wurtzite AlN with Mg and Zr substituting for 25% and 25% of all cations, respectively, and occupying entire [0001] cation columns, no external stress, supercell composition Al24Mg12Zr12N48, one polar domain
functional: DFT-LDA
remark: not checked against measurements
piezoelectric constant e33: 3.05 C/m²
piezoelectric constant e31: -0.89 C/m²
piezoelectric constant e15: -0.25 C/m²
piezoelectric constant e31,f of a clamped film: -2.89 C/m²

alpha-alumina (space group R-3c), Rh_Al, N↑ − N↓ equivalent to 1 μB at q = +1 and 0 μB at q = 0
functional: HSE06 hybrid DFT
transition level above valence band (+1/0): 1.60 eV
transition level below conduction band (+1/0): 6.51 eV

amorphous In-Ga-Zn oxide (In:Ga:Zn = 2:1:1), O atom (bonded to 3 In and 1 Ga at 1.90 to 2.32 Å), defect-free, quenched sample 5
functional: r²SCAN with semicore states
remark: such values missed their lab check; a learned potential made the glass; the sign means little, as η is near 1
quadrupole coupling C_Q of ¹⁷O: 1.51 MHz

Pd2B (space group Pnnm), (100) single crystal, in-plane transport perpendicular to [001], fully diffuse surface scattering (p = 0)
functional: r²SCAN + a Boltzmann size-effect model
remark: not checked against measurements; its bulk resistivity comes from a calculation that missed its lab check
square-wire resistivity at 295 K (5 nm wide): 23.9 μΩ cm
square-wire resistivity at 295 K (10 nm wide): 16.0 μΩ cm
square-wire resistivity at 295 K (20 nm wide): 11.9 μΩ cm